DFT results

- NpIn2TlO8 in Cmmm, orthorhombic: DFT (r2SCAN) E(VB) − E(VB−1) 0.07 eV
- Sn3La4Sr2O2 in I4/mmm, tetragonal: DFT (r2SCAN) Bader partial charge averaged over Sr sites 1.40 e, Bader partial charge averaged over La sites 1.49 e, Bader partial charge averaged over Sn sites -1.96 e, Bader partial charge averaged over O sites -1.44 e
- AlTi4Hf in Cmmm, orthorhombic: DFT (r2SCAN) per-atom electron population of the occupied Hf(5d) states 3.3, occupied Hf 5d band centre relative to EF -1.71 eV, per-atom electron population of the occupied Ti(3d) states 2.9, occupied Ti 3d band centre relative to EF -1.28 eV, per-atom electron population of the occupied Al(3p) states 2.6, occupied Al 3p band centre relative to EF -2.52 eV
- V2RhPt in Cmmm: DFT (r2SCAN) relative change in magnetic moment per unit volumetric strain, (dM/M)/(dV/V) 7.02, bulk modulus −V(∂P/∂V) 221 GPa
- In5Pd4Sr2 in Fmmm, orthorhombic: DFT (r2SCAN) mean Bader atomic volume of strontium 20.7 Å³, mean Bader atomic volume of palladium 24.8 Å³, mean Bader atomic volume of indium 23.8 Å³
- ordered spinel Mn3NiLi2O8: r2SCAN+U pressure derivative of the band gap 5.2 meV/GPa, theoretical band-gap deformation potential dE_g/d ln V -0.72 eV, theoretical V(∂Eg^dir/∂V) -0.89 eV, relative change in magnetic moment per unit volumetric strain, (dM/M)/(dV/V) 0.43, bulk modulus −V(∂P/∂V) 138 GPa
- Al3Cr2Mo4C3 in C2/c, monoclinic: DFT (r2SCAN) PDOS(EF) of molybdenum 4d orbitals per eV per atom of Mo 0.68, PDOS(EF) of chromium 3d orbitals per eV per atom of Cr 0.74, PDOS(EF) of aluminum 3p orbitals per eV per atom of Al 0.11, PDOS(EF) of carbon 2p orbitals per eV per atom of C 0.095
- Zn6Mg6Ca in P6/mmm, hexagonal: DFT (r2SCAN) small-sphere absorption in water over the 400–700 nm range 8.6 μm²/μm³, small-sphere absorption in water over the 700–1350 nm range 2.4 μm²/μm³